First-principles data

4H-SiC, Sc–Sc defect pair (ScSi–ScSi), 4H polytype, charge -1, spin 1/2, on the quasi-cubic site of Si and the quasi-cubic site of Si, about C1 symmetry, nucleus: C with 4 Si at 1.89 to 1.92 Å, 3.04 Å from the atom with the most spin; hybrid DFT (HSE06); A(¹³C) principal value (smallest in magnitude) 2.03 MHz; ¹³C hyperfine principal value A_2 (intermediate in magnitude) 2.48 MHz; ¹³C hyperfine principal value A_zz (largest in magnitude) 15.1 MHz; core contribution to A_iso(¹³C) -4.59 MHz
individual lead adatom on the surface of monolayer 1T-SnS2; DFT-PBEsol (remark: the same calculation in r2SCAN+rVV10 missed its lab check on metal adatoms); adatom binding energy relative to the free atom (negative = bound) -2.810 eV
amorphous ternary oxide containing gallium and zinc in a mole ratio of 1 to 1, O atom (neighbours Ga at 1.88 Å (which has 5 O), Zn at 1.91 Å (4 O), Zn at 1.98 Å (5 O), Zn at 2.34 Å (5 O)), melt-quench model no. 4, without defects, 1 eV smearing, energy calibration from the experimental ZnO peak position; r2SCAN with a full core hole (remark: such values missed their lab check; a learned potential made the glass); photon energy at which the O K-edge absorption cross section first reaches 0.25 Mb 532.34 eV; absorption-weighted mean photon energy ⟨E⟩ at the O K edge from 528 to 548 eV 538.78 eV; O K-edge XAS peak position (1st of 3 peaks) 534.3 eV; O K-edge XAS peak position (peak 2 of 3) 537.9 eV; position of the 3rd of 3 oxygen K-edge X-ray absorption peaks 547.1 eV
V_O near the a-HfO2/a-SiO2 interface, model 2, 5.4 Å into the amorphous HfO2 from interface 1, total charge 0, reaction: among the atoms of the O vacancy + H2, a step that breaks Hf-H, Hf-H, Hf-H and Hf-O and forms Hf-H, Hf-H, Hf-O, Hf-H and Hf-O; hybrid DFT (HSE06) (remark: one path at one site in one model; a more direct path may be much lower; not checked against measurements); saddle-point energy relative to the neutral site and H2 at infinite separation -0.34 eV
SiH2I2(ads) → SiHI2(ads) + H(ads) on Si-terminated IrSi(011), axes b < a < c, at an Cl precoverage of 8.9 nm⁻², surface cell area 1.57 nm²; RPBE//rev-vdW-DF2 (remark: not checked against measurements; it may split as it lands); ΔE_r (each adsorbed species calculated separately) 0.41 eV
substitutional Al on the Ga site plus added F near the a-SiO2/a-InGaZnO4 heterointerface (interface model 2), in the amorphous InGaZnO4, 6.4 Å away from interface 1; TASK (remark: one site in one model; the glass itself may hold the carrier; the passivant doesn't stay bonded at the defect; includes a wider rearrangement of the stack; involves a charge at which the stack's own anions bond to each other; the same calculation in HSE06 missed its lab check); defect level (+2/-1) above E_V of a-InGaZnO4 0.29 eV
a single Zn adatom on monolayer 1T-PtSe2; DFT-PBEsol (remark: the same calculation in r2SCAN+rVV10 missed its lab check on metal adatoms); adatom binding energy relative to the free atom (negative = bound) -0.367 eV
decomposition of surface-bound Ti(CH3)Cl3 to surface-bound TiCl3 and CH3 on aluminum-terminated Al3Ti(110); r2SCAN+rVV10//rev-vdW-DF2 (remark: this method puts whole depositions too far uphill; may include the slab's own magnetism); ΔE_r (each adsorbed species calculated separately) 0.35 eV
TS3 for Ti–O bond cleavage in Ti(OH)3-OTi(OH)3 (TiO2 cluster model) by aqueous HF2⁻, 4 further explicit waters, etchant at 1 mol/L, a path on which the metal first binds the new group; at this point: Ti-O breaks; B3LYP-D4/C-PCM; Ti–O_LG distance (LG: leaving group) 2.957 Å; magnitude of the unstable-mode frequency 30 1/cm
Na-Ga co-doped wurtzite ZnO with 4.17% Na and 4.17% Ga on the cation sites, unstressed, one Zn44Na2Ga2O48 SQS, uniform polarity inversion across the flat-layer hexagonal state; HSE06 on r2SCAN+rVV10 geometries (remark: not checked against measurements); energy barrier for polarization reversal 120.5 meV per formula unit
Si-O bond of Si(OH)3-OCH3 (model cluster of deposited SiO2) cleaved in water by H3PO4, extra explicit waters: 3, etchant: 1 M, mechanism: associative; ωB97M-V/C-PCM//B3LYP-D4 (remark: this method missed its lab check); ΔG‡ at 25 °C (maximum rise in G from the reactants or any prior minimum) 63.4 kJ mol⁻¹; log10 of the Eyring rate constant per bond (s⁻¹) at 25 °C and 1 M etchant 1.7
InAl3As4 (P-43m), Cu on Al's site, an ordered alloy, in the growth that favours it most, with chemical potentials relative to the elements of 0 eV for Cu and -1.24 eV for Al; r2SCAN with HSE06 band edges (remark: not checked against measurements); formation energy (charge 0, Fermi level at VBM) 1.43 eV; formation energy (charge -2, Fermi level at VBM) 3.14 eV
reaction Rh(acac)(cod)* → Rh(acac)* + cod* on Rh(111) precovered with 5.1 O per nm², 1.57 nm² cell, acac: acetylacetonate, cod: 1,5-cyclooctadiene; harmonic transition-state theory on r2SCAN+rVV10//rev-vdW-DF2 (remark: the same calculation in rev-vdW-DF2 missed its lab check on clean surfaces' barriers; the barrier may be far too high, as the path may not begin at the reactant's lowest pose; any barrier to entering the layer is left out; only an estimate, as no saddle converged; the slab's lower magnetic state isn't used; may be too fast, as any rise to the separated fragments isn't counted); decadic logarithm of the reactive sticking coefficient at 300 °C in the absence of blocking by the layer -0.9
amorphous ternary oxide containing gallium and zinc in a mole ratio of 5 to 1, O atom (bonded to 3 Ga; to 3 Ga and 1 Zn without the defect; 2.78 Å from the defect) at an O vacancy (charge 0; the missing O was bonded to 3 Ga and 1 Zn; nearest metals Ga at 1.6 Å, Ga at 1.8 Å, Ga at 2.1 Å, Zn at 2.7 Å and Ga at 3.5 Å); LAK on r2SCAN geometries (remark: such values missed their lab check; a learned potential made the glass); C_Q(¹⁷O) 3.51 MHz
O-transfer step from adsorbed CO2 to the Ir(100) surface, CO2* → CO* + O*; harmonic transition-state theory on optB88-vdW//rev-vdW-DF2 (remark: the same calculation in rev-vdW-DF2 missed its lab check on barriers); log10(k_f/s⁻¹) at 200 °C 13.0; log10(k_f/s⁻¹) at 300 °C 13.1; log10(k_f/s⁻¹) at 400 °C 13.1; lg(k_rev/s⁻¹) at 300 °C, site-normalised, unit coverages 3.2; base-10 logarithm of the reactive sticking coefficient at 300 °C -1.6
gas-phase oxidative addition CuCp + H2O → CuHCp(OH); PW6B95-D3(BJ)//ωB97X-D3(BJ) (remark: the same calculation in ωB97M-V missed its lab check on activation energies); activation enthalpy at 298 K relative to the separated reactants on the singlet surface 86.3 kJ mol⁻¹
amorphous Ga-Zn oxide (Ga:Zn = 1:5), O atom (bonded to 1 Ga and 2 Zn; 3.62 Å from the defect) at interstitial H (charge -1; as a hydroxyl; nearest metals Zn at 2.3 Å, Zn at 2.4 Å, Zn at 2.6 Å, Ga at 2.6 Å and Zn at 2.6 Å); LAK on r2SCAN geometries (remark: such values missed their lab check; a learned potential made the glass; metals trap two of the electrons, and in HSE06 such forms are almost never as stable as charge +1; includes a lasting rearrangement of the glass; the sign means little, as η is near 1); C_Q(¹⁷O) -4.43 MHz
GaN(10-10) surface with one NH2 bonded to each topmost Ga atom and one H to each topmost N atom, reaction N-GaMe2* + N2H4 → N-GaMe(NHNH2)* + CH4 (co-reactant's ligand exchange; following N-H* + GaMe3 → N-GaMe2* + CH4; the grafted Ga is bonded to one N and one NH2 of the surface), 0.99 nm² supercell; rev-vdW-DF2//r2SCAN+rVV10 (remark: r2SCAN+rVV10 missed its lab check on barriers); E(TS) − E(adsorbed reactants) 1.84 eV; E_TS relative to the separated reactants 1.28 eV; reverse barrier from the adsorbed products 2.20 eV; overall barrier E_b (biggest climb from any state to a downstream state, up to and including desorption) 1.84 eV
c-BN, migration of the Sn interstitial, path: the lowest for long-range travel, charge +2; DFT (r2SCAN) (remark: a rival form or path lies close; not checked against measurements); migration energy E_m at ΔV/V_0 = -1.5% (hydrostatic) 7.112 eV; migration energy E_m at ΔV/V_0 = +1.5% (hydrostatic) 6.996 eV; E_m at -2% biaxial (001) in-plane strain, most favourable orientation 7.607 eV; E_m at +2% biaxial (001) in-plane strain, most favourable orientation 7.026 eV; minimum hopping barrier among orientations at ε = -1% under uniaxial stress σ ∥ [110] 6.816 eV; minimum hopping barrier among orientations at ε = +1% under uniaxial stress σ ∥ [110] 6.803 eV
wurtzite AlN with Mg on 8.33% of the cation sites and Si on 8.33% of the cation sites, (0001) film at +2% biaxial strain, one quasi-random Al40Mg4Si4N48 cell, uniform polarization reversal through the layered hexagonal structure; r2SCAN+rVV10; volume per cation site (TS) 18.71 Å^3; c/a ratio in the transition-state geometry 1.354; calculated VBM–CBM gap (at the transition state) 3.78 eV
Si(110), with one H on each top Si atom, etch step H2O2(g) → H2O (near the surface, with no covalent bond to it) + O (on the site's own Si and its neighbour Si), with the surface's Si-Si parted (the first reaction of H2O2 near the Si-Si back bond of (*Si)(*SiH)2SiF), 1.25 nm² cell; r2SCAN+rVV10 (remark: its k-points omit Γ, so the gap may be too wide); E_HOMO − E_vac of the slab before reaction -5.45 eV; pre-reaction lowest unoccupied energy level of the slab with respect to vacuum -3.37 eV
Re (P63/mmc), Cr migration by the vacancy mechanism, on Re's site, paired with a vacancy of Re; DFT (r2SCAN); Bader charge on Cr in the most stable configuration 0.75 e; μ(Cr) in the lowest-energy state 2.18 Bohr magnetons; relaxation volume in the lowest-energy state -6.2 Å^3; shortest Cr–Re interatomic distance in the most stable configuration 2.67 Å
C (Fd-3m), Mg on C's site next to S on C's site, charge -2, atom: S with 4 C at 1.75 to 1.94 Å and 1 Mg at 2.18 Å, part of the defect; PBEsol ΔSCF on r2SCAN geometries (remark: such values missed their lab check, which had only other elements; one k-point can split like atoms by about 0.3 eV); S 2p core-level shift with respect to S_C in the +2 charge state -7.22 eV
RuSi (Pm-3m), substitutional Ta impurity at the Ru site (TaRu), rich limits from the elemental reference phases or the onset of spontaneous vacancy formation, neglecting secondary compound phases; RPBE on r2SCAN geometries (remark: not checked against measurements); defect formation energy of dissolved Ta, Ru-rich chemical potentials, bulk Ta reference 1.04 eV; defect formation energy of dissolved Ta, Si-rich chemical potentials, bulk Ta reference 0.57 eV
F-terminated m-HfO2(-111) (18.3 F nm⁻²), Al atom (bonded to 2 C and Cl, and to F of the surface) of intact adsorbed AlMe2Cl, surface coverage 0.76 nm⁻²; r2SCAN+rVV10 (remark: the surface is metastable, as it has a lower form; a bond of the surface opens); Al-C bond distance 1.93 Å; Al-Cl bond distance 2.31 Å; d(Al–F_surf) 1.85 Å; height above the topmost non-hydrogen atom of the adsorbate-free surface 1.2 Å
WF6 on am-Ta2O5 with a surface OH concentration of 4.7×10¹⁴ cm⁻², associative (non-dissociative) adsorption at 0.79 nm⁻²; HSE06-D3//r2SCAN+rVV10 (remark: not checked against measurements; one small patch, and a learned potential made the glass; the surface is metastable, as it has a lower form); electronic adsorption energy ΔE_ads, exothermic negative -1.23 eV
an extra Au atom in fluorosilicate glass (SiOF) with 7% F, mean over cells' lowest sites; DD-PBE0 on r2SCAN geometries (remark: not checked against measurements; the glass is a bond-switching model); trap level E_t − E_v (+1/+2) 1.56 eV; trap level E_t − E_v (0/+1) 6.08 eV; trap level E_t − E_v (-1/0) 7.51 eV
short-circuited Ir/PbTiO3/Ir heterostructure (tetragonal P4mm film, all layers (001)-oriented), 16 cation planes thick, ending in TiO2 below and PbO above, fcc Ir strained to fit the film, abrupt single-domain model, polarized away from the top interface, planes counted from the interface that the polarization points away from; r2SCAN+rVV10 (remark: not checked against measurements); PDOS of cation plane 1 at the Fermi level 0.19 per eV per cation; PDOS of cation plane 2 at the Fermi level 0.059 per eV per cation; PDOS of cation plane 3 at the Fermi level 0.0066 per eV per cation; PDOS of cation plane 4 at the Fermi level 0.0021 per eV per cation; PDOS of cation plane 5 at the Fermi level 0.00030 per eV per cation; PDOS of cation plane 6 at the Fermi level 0.00013 per eV per cation
clean Ru(0001), band of the W-F stretch of F bonded to W (one mode per cell) at the reacting site before the step WF5* → WF4* + F* (earlier: WF6 dissociates at its bond to F), cell area 1.0 nm²; rev-vdW-DF2 (remark: such values missed their lab check in r2SCAN+rVV10); wave number (harmonic) 655 1/cm
CdSe (P63mc), interstitial He at the I2 stacking fault on (0001), q = 0; PBEsol on rescaled r2SCAN geometries (VASP) (remark: not checked against measurements); ΔE_seg, most favourable site in the fault, negative values favouring segregation 0.115 eV
(110) surface of CuCl, reaction Cu(CO)* + Cl* → Cu vacancy + CuCl(CO)(g) at a top Cu atom (originally bonded to 3 Cl), 1.60 nm² surface cell; rev-vdW-DF2//r2SCAN+rVV10 (remark: not checked against measurements; the whole slab distorted, so it may not be the real surface); E_des of the etch product 1.39 eV
ZrSiO4 (I41/amd), F on O's site next to a vacancy of Si, charge 0, spin 1/2, about Cs symmetry, nucleus: Si with 4 O at 1.62 to 1.64 Å, 4.33 Å from the atom with the most spin, mean of 2 alike; r2SCAN on HSE06 geometries (remark: the isotropic part lacks core polarization); Si-29 contact hyperfine constant 0.71 MHz; A_dip(²⁹Si) (A∥ = A_iso + 2A_dip) -0.12 MHz